Simulation summary

crystal; symmetry; system; theory; remark; result
YIn2GaAl3N7; Cm; -; PET-MAD-S 1.6 (machine-learned potential); -; volume 13 Å³ per atom
Ba2Ag3PdZn4; C222; -; r²SCAN; -; Pd–neighbour distance averaged over the 4 closest atoms 2.584 angstrom
Ta4Cu3; P6/mmm; -; PET-OMAD-S (machine-learned potential); -; "GH 80.87 GPa; E_Hill 211.6 GPa; C11 297.1 GPa; C12 148.4 GPa; C13 101.0 GPa; C33 363.3 GPa"
AgAu3Cu2Sn2; Pm; -; HISS; -; density of electronic states g(E) within roughly 0.4 eV on either side of the Fermi level 0.253 states/eV per atom
1T-niobium ditelluride; -; sheet, 1 layer thick; HISS; -; density of electronic states g(E) within roughly 0.2 eV on either side of the Fermi level 0.601 states/eV per atom
Mg3Y3IrPt2; P31m; neutral Mg vacancy, 27-atom cell; HSE12s; -; density of electronic states g(E) within roughly 0.4 eV on either side of the Fermi level 0.541 states/eV per atom
RbTlIn2Cl4; P2/m; -; PBEsol; -; formation enthalpy -1.1 eV atom⁻¹
Zn2SiGeP4; I-4; -; PBEsol; doubtful; static dielectric constant 13
ordered GaAs0.125Sb0.875; Amm2; As_Sb^× center (site 1 of 4), 32-atom supercell; r2SCANh; -; "calculated largest energy gap near the Fermi level 0.630 eV; calculated E_LUMO − E_HOMO 0.630 eV"
CaIrGa4; Pmma; (001) facet, 6.9 Å thick layer; r2SCAN+SOC; doubtful: it includes the strain energy of another functional's geometry; surface formation energy 1.1 J/m^2
Ta4Al3; P6/mmm; vanadium substituting for Ta (8-fold site), 1 in every 16 substituted; HSE06; -; density of electronic states g(E) within roughly 0.4 eV on either side of the Fermi level 0.596 states/eV per atom
Nb4AlC3; P63/mmc; Li substituting for Al, 12.5% Li; HSE06; -; density of electronic states g(E) within roughly 0.4 eV on either side of the Fermi level 0.206 states/eV per atom